Simulation summary

[rev-vdW-DF2] clean rutile GeO₂ (110) surface, ordered monolayer of the alcohol C12H26O (R-OH → RO* + H*, R = dodecyl, H* on a surface anion), 3.74 molecules/nm², 2 per cell (remark: this kind of calculation missed its lab check; sensitive to the slab's thickness; such tilts were far too large; protons moved, so the layer isn't quite the equation's product): mean tilt of the tails from the surface normal = 48 degrees
[PBEsol] perovskite CaTiO₃ with 2 K for Ca and 1 O vacancy per 8 formula units, most stable configuration found, fully relaxed, Pm symmetry, pseudocubic a ≤ b ≤ c, clamped single-domain values at 0 K (remark: the same calculation in r2SCAN+rVV10 missed its lab check; the perovskite cell's tilts and polarity may come from its cation order; the cell is polar, so this may be a frozen ferroelectric's response; r2SCAN+rVV10 overestimates undoped CaTiO3's permittivity): permittivity between fields of ±1 MV/cm (along a) = 160, polarization induced by 1 MV/cm (along a) = 14.07 μC/cm², energy density stored at 1 MV/cm (along a) = 4.84 J/cm³
[PBEsol on rescaled r²SCAN geometries] Mo (No. 229), Al_Mo–Cl_Mo defect pair, supercell with 108 lattice sites (remark: not checked against measurements; may not be converged with the k-mesh; only an order of magnitude, with no vibrational entropy): log10 of the equilibrium pairing constant (the pairs' concentration over the product of the lone atoms', all per host atom, in dilute solution at 100 °C) = 1.1, log10 of the equilibrium pairing constant (the pairs' concentration over the product of the lone atoms', all per host atom, in dilute solution at 400 °C) = 0.9
[HSE06] interstitial H near the interface of HfO2 on Ge(001), 3.8 Å into the amorphous HfO2 from interface 1, the upper (001) face of Ge against HfO2, bonded to 1 O at charge +1, bonded to 3 Hf at charge -1, Fermi level at the VBM of Ge, against H2 molecules (remark: one site in one model; includes a wider rearrangement of the stack; its rebonding leaves an atom further out short of a bond; not checked against measurements): formation energy (charge 0) = 1.11 eV, formation energy (charge -1) = 1.21 eV
[HISS] Cl on O's site in amorphous In-Ga-Zn oxide (In:Ga:Zn = 5:1:6), mean over sites (remark: a learned potential made the glass; not checked against measurements; some of the neutral vacancies are shallow in r2SCAN, and may ionise in a larger cell): Fermi level, counted upwards from the conduction band minimum, at which the ion takes two electrons and parts into a neutral O vacancy and a distant ion (charge +1) = 0.34 eV
[HSE06-D3(BJ)//r²SCAN+rVV10] Si₀.₅Ge₀.₅(100)(2×1) with two H per dimer (one on each atom), etch step (*Ge)(*Si)(*SiH)GeH + H(g) → (*Ge)(*SiH)GeH2 + *Si• (H• breaking the Ge-Si back bond, from the Ge side), at a site with one Ge that starts bonded to H at 1.54, Si at 2.40, Si at 2.46 and Ge at 2.44 Å, whose 2.40 Å bond breaks, 1.22 nm² cell (remark: its k-points omit Γ, so the gap may be too wide; one random arrangement of the alloy): calculated gap of the thin slab with its surface states (before the step) = 2.07 eV, highest occupied level of the slab (before the step, relative to vacuum) = -5.26 eV, lowest unoccupied level of the slab (before the step, relative to vacuum) = -3.19 eV, calculated gap of the thin slab with its surface states (with the products adsorbed) = 1.14 eV
[r²SCAN on HSE06 geometries] cubic Y₂O₃ (No. 206), v_O–Zr_Y, charge 0, spin 1/2, on the Y site with 6 O at a mean 2.28 Å, about C1 symmetry, nucleus: Zr with 5 O at 2.08 to 2.32 Å, part of the defect and with the most spin: quadrupole coupling eQVzz/h of ⁹¹Zr = -62.1 MHz, net spin on the atom (in its Voronoi cell) = 0.154 electrons
[RPBE at r²SCAN's lattice] α-SnO, Hᵢ–N_O, charge state 0, C1 symmetry, close to Cs: bond length N-H (at the defect) = 1.028 Å
[optB88-vdW//rev-vdW-DF2] SiHI2 adsorbed on Si-terminated tetragonal WSi2(112) precovered with 14.5 F per nm², 1.24 nm² cell (remark: the same calculation in rev-vdW-DF2 missed its lab check on clean surfaces; the surface itself rearranges; the layer rearranges into a higher form than its reference, and a lower one may exist; the layer has a lower arrangement that the search missed; may include a further rebuilding of the surface): formation energy (against HI(g), SiH4(g) and H2(g)) = -2.05 eV
[PBEsol on HSE06 geometries] diamond (C), Si_C–S_C, charge -1, spin 1/2, about Cs symmetry, nucleus: C with 3 C at 1.50 Å and 1 S at 1.97 Å, with the most spin: isotropic ¹³C hyperfine coupling a = 156 MHz, axial ¹³C hyperfine coupling b (A∥ = a + 2b) = 32.3 MHz, net spin on the atom (in its Voronoi cell) = 0.278 electrons
[r²SCAN with HSE06 band edges] rhombohedral LaAlO₃, Ag_Al (remark: less sure for a partly filled d or f shell; r2SCAN misplaces the host's 4f levels; the host's gap may be too narrow): transition level above valence band (-1/-2) = 3.22 eV, transition level below conduction band (-1/-2) = 2.10 eV
[optB88-vdW//rev-vdW-DF2] Rh(acac)3 adsorbed on Rh(111) precovered with 3.2 C2H5 per nm², 1.57 nm² cell, acac: acetylacetonate (remark: the same calculation in rev-vdW-DF2 missed its lab check on clean surfaces): adsorption energy (negative if bound) = -1.87 eV, change in adsorption energy from the clean surface (positive if weaker) = 0.65 eV
[LAK ΔSCF on r²SCAN geometries] amorphous In-Ga mixed oxide with a molar In-to-Ga ratio of 1:2, O atom (neighbours Ga at 1.81 Å (which has 4 O), Ga at 1.95 Å (5 O), In at 2.22 Å (6 O); 2.66 Å from the defect) at an O vacancy (charge 0; the missing O was bonded to 1 In and 3 Ga; nearest metals Ga at 1.6 Å, Ga at 1.7 Å, Ga at 2.3 Å, In at 2.7 Å and Ga at 3.2 Å) (remark: not checked against measurements; a learned potential made the glass): core-level O 1s binding-energy shift (relative to its element's mean in the defect-free film) = -0.13 eV
[r2SCAN] amorphous In-Ga-Zn-O (In:Ga:Zn = 1:4:1), O atom (bonded to 1 In, 2 Ga and 1 Zn; 3.97 Å from the defect) at interstitial H (charge -1; as a hydroxyl; nearest metals Ga at 2.4 Å, Zn at 2.5 Å, Ga at 2.8 Å, In at 2.8 Å and Zn at 3.0 Å) (remark: such values missed their lab check; a learned potential made the glass; metals trap two of the electrons, and in HSE06 such forms are almost never as stable as charge +1): quadrupole coupling C_Q of ¹⁷O = 2.94 MHz, field-gradient asymmetry η = 0.81
[B3LYP-D4/C-PCM] second intermediate in the aqueous cleavage of the Si-O bond of SiF3-OGa(OH)2(H2O) (a cluster model of a silicate of Ga) by H3PO4, 3 further explicit waters, etchant at 1 mol/L, associative path; at this point: adduct: Si-O distance (bond to the leaving group) = 1.781 Å
[r²SCAN+rVV10] OSG network (SiCOH) of composition Si₃₀C₁₀O₅₅H₃₀ with a third as many CH3 groups as silicon atoms, reaction Si-O + CH3OH → Si-OCH3 + H-O of one molecule with one Si-O bond, one 1.63 Å bond chosen for a low-energy final state, first coordination shell 3 O + 1 C around the attacked Si and 2 Si around the leaving O, whose bond angle is 151° (remark: this method missed its lab check on reaction energies; the glass is a bond-switching model): free energy of reaction (each gas at 1 bar, 25 °C) = -0.25 eV, free energy of reaction (each gas at 1 bar, 400 °C) = 0.38 eV, free energy of reaction (each gas at 1 bar, 900 °C) = 1.16 eV
[rev-vdW-DF2] Ru_Si in TiSi(210) (Si/Ti-terminated, site depth 0.7 Å), cell axes ordered b < c < a: height of Ru above the clean surface's top atoms = -0.70 Å, displacement of Ru from the lattice site = 0.04 Å, distance from Ru to the nearest Ti = 2.39 Å, distance from Ru to the nearest Si = 2.47 Å, Bader charge of Ru = -1.41 e, largest displacement of a host atom = 0.12 Å
[PBEsol ΔSCF on r²SCAN+rVV10 geometries] α-cristobalite SiO₂(101) surface with 2.4 OSi(CH3)3 and 2.4 OH groups per nm², O atom (in a molecule with no bond to the surface; bonded to H and C; donating an H bond to O) of intact adsorbed EtCOOH, adsorbate coverage of 0.61 per nm² (remark: not checked against measurements; one of several forms of this termination; at best metastable, as a reacted form is lower): core-level O 1s binding-energy shift (relative to O bonded to H and C in gaseous EtCOOH) = -1.64 eV
[RPBE ΔSCF on r²SCAN+rVV10 geometries] bare W(110), F atom (bonded to C; one of 5 alike) of intact adsorbed hexafluoroacetylacetone (enol), coverage 0.88 per nm² (remark: not checked against measurements): core-level F 1s binding-energy shift (relative to F bonded to C in gaseous Hhfac, a weighted mean over 6 such atoms, after adding the adsorbate-free surface's work function) = -2.20 eV
[LAK with a full core hole on r²SCAN geometries] amorphous In-Ga oxide (In:Ga = 3:1), O atom (neighbours Ga at 1.86 Å (which has 4 O), In at 2.23 Å (5 O), In at 2.26 Å (6 O), In at 2.59 Å (6 O); 2.4 Å from the defect) at an O vacancy (charge +2; the missing O was bonded to 3 In and 1 Ga; nearest metals In at 1.9 Å, In at 2.2 Å, Ga at 2.4 Å, In at 2.6 Å and In at 3.3 Å) (remark: such values missed their lab check; a learned potential made the glass): shift of the onset of the O K-edge absorption (relative to the same atom without the defect) = -0.46 eV, shift of the centroid of the O K-edge absorption (relative to the same atom without the defect) = -0.67 eV
[HISS] V_O near the orthorhombic HfO₂(100)/amorphous SiO₂ interface, 5.7 Å into the amorphous SiO2 from interface 1, at a site bonded to 2 Si, Fermi level at the VBM of orthorhombic HfO2, against O2 molecules (remark: one site in one model; includes a wider rearrangement of the stack; not checked against measurements): formation energy (charge +2) = -0.34 eV, formation energy (charge +1) = 3.35 eV
[LDA] polar orthorhombic (Pca21) HfO₂ with Sn on 6.25% of the cation sites, (001) film with ε_xx = ε_yy = +2% in the film plane, one Hf₃₀Sn₂O₆₄ SQS supercell, homogeneous reversal, former spacer layers carrying the polarization afterwards and former polar layers acting as spacers (remark: not checked against measurements): switching barrier = 18.3 meV per formula unit, energy of the reversed state relative to the start, with the dopants left in place = 0.0 meV per formula unit, spontaneous polarization (half the charge switched along c) = 48.3 μC/cm²
[PBEsol on r²SCAN+rVV10 geometries] free-standing (100) slab of antipolar orthorhombic (Pbca) Hf₀.₅Zr₀.₅O₂ with 6 cation layers, indexed using lattice parameters 10.0, 5.2 and 5.1 Å, alternating planes of hafnium and zirconium, uptake of 2 HF per 27 Å² cell on each face (remark: not checked against measurements; sensitive to the arrangement of H): magnitude of the difference between its faces' vacuum levels = 0.00 eV
[HSE06] diamond cubic Si, Te_Si–As_Si, M_tot = 1 μ_B at q = +2, M_tot = 0 μ_B at q = +1 (remark: it has rearranged away from the named sites; the pair isn't bound at some charges; one vibration describes it poorly; such barriers missed their lab check, and real ones can be far lower): classical capture barrier from the configuration-coordinate curves (hole capture at charge +1) = 0.09 eV, Marcus capture barrier (hole capture at charge +1) = 0.06 eV
[r²SCAN ΔSCF on r²SCAN+rVV10 geometries] bare, unpassivated (0001) surface of the α polymorph of Al₂O₃, Br atom (bonded to Ti) of intact adsorbed TiBr4, adsorbate coverage of 0.73 per nm² (remark: its lab check passed, but had no case like this; partly dissociated, with a bond stretched by over 18%): core-level Br 3d5/2 binding energy (from the vacuum level of the adsorbate-free surface, calibrated to one measured line) = 73.62 eV
[r2SCAN] AlN (No. 186), ordered alloy with B substituting for 1 of 8 Al atoms, hexagonal wurtzite, P3m1-symmetric Al₇BN₈ cell with no net charge, stretched along [0001], free of lateral and shear stress (remark: the structure may change to another form before the highest stress; on a k-mesh that may miss the band edges): calculated band gap (from the highest filled to the lowest empty level, so zero if the guest adds carriers, at 14.4% tensile strain) = 3.01 eV, calculated band gap (from the highest filled to the lowest empty level, so zero if the guest adds carriers, at 14.7% tensile strain) = 3.01 eV, calculated band gap (from the highest filled to the lowest empty level, so zero if the guest adds carriers, at 15.3% tensile strain) = 2.95 eV, calculated band gap (from the highest filled to the lowest empty level, so zero if the guest adds carriers, at 16.6% tensile strain) = 2.80 eV, calculated band gap (from the highest filled to the lowest empty level, so zero if the guest adds carriers, at 17.8% tensile strain) = 2.67 eV, calculated band gap (from the highest filled to the lowest empty level, so zero if the guest adds carriers, at 18.4% tensile strain) = 2.61 eV
[LAK on r²SCAN geometries] amorphous In-Ga-Zn-O (In:Ga:Zn = 4:1:1), In atom (with a share of the trapped electrons; neighbours O at 2.11, 2.18 and 2.20 Å; nearest metal In at 2.77 Å; 2.84 Å from the defect) at interstitial H (charge -1; as a hydroxyl; nearest metals Ga at 2.5 Å, Ga at 2.5 Å, In at 2.6 Å, In at 2.7 Å and In at 2.8 Å) (remark: such values missed their lab check, which had only other elements; a learned potential made the glass; the structure isn't a minimum in HSE06; metals trap two of the electrons, and in HSE06 such forms are almost never as stable as charge +1): quadrupole coupling C_Q of ¹¹⁵In = 297 MHz, field-gradient asymmetry η = 0.47
[rev-vdW-DF2] the reaction Al(N(CH3)2)2(acac)* → Al(N(CH3)2)(acac)* + N(CH3)2* on Al-terminated NiAl(100), acac: acetylacetonate (remark: this method puts whole depositions too far uphill): reaction energy (each species adsorbed separately) = -0.28 eV
[DD-r²SCAN] rutile TiO₂, Ir_Ti, M_tot = 3 μ_B at q = +2, M_tot = 2 μ_B at q = +1 (remark: depends on the cell's size; such values missed their lab check): vertical emission energy if radiative (electron capture at charge +2) = 1.53 eV, vertical photoionization energy (electron release from charge +1) = 3.18 eV
[transition-state theory with Eckart tunneling on PW6B95-D3(BJ)//ωB97X-D3(BJ)] gas-phase ligand exchange Pt(MeCp)(CH3)3 + SiH(CH3)3 → PtH(MeCp)(CH3)2 + Si(CH3)4 (remark: not checked against measurements; part of the path wasn't followed, so the barrier may be higher; a far lower saddle may exist; another path may be far faster): log10 of the rate constant in cm³ molecule⁻¹ s⁻¹ (100 °C, high-pressure limit) = -42.4, log10 of the rate constant in cm³ molecule⁻¹ s⁻¹ (200 °C, high-pressure limit) = -36.9, log10 of the rate constant in cm³ molecule⁻¹ s⁻¹ (300 °C, high-pressure limit) = -33.3, log10 of the rate constant in cm³ molecule⁻¹ s⁻¹ (400 °C, high-pressure limit) = -30.7
[PBEsol on HSE06 geometries] wurtzite GaN, Fe_Ga–F_N, charge +2, spin 5/2, about Cs symmetry, nucleus: N with 1 Fe at 1.91 Å and 3 Ga at 1.95 to 1.97 Å, 1.91 Å from the atom with the most spin, mean of 2 alike: isotropic ¹⁴N hyperfine coupling a = 3.44 MHz, axial ¹⁴N hyperfine coupling b (A∥ = a + 2b) = 0.91 MHz, quadrupole coupling eQVzz/h of ¹⁴N = -0.74 MHz, net spin on the atom (in its Voronoi cell) = 0.236 electrons
[r²SCAN+rVV10] amorphous-phase Na₂Si₂O₅, reaction Na-O + H2 → Na-H + H-O of one molecule with one Na-O bond, at a representative 2.24 Å Na–O bond, with the attacked Na coordinated by 5 O, and the leaving O by 1 Si and 3 Na at 86°, 116° and 120° to that bond (remark: barely checked against measurements; a learned potential made the glass; other bonds change too; probably about 0.2 eV too low, to judge by coupled cluster on molecules; the search is unsure in glasses with a metal; the attacked bond doesn't fully break; includes a lasting rearrangement of the glass): transition-state energy (relative to the free gas and the empty glass) = 1.56 eV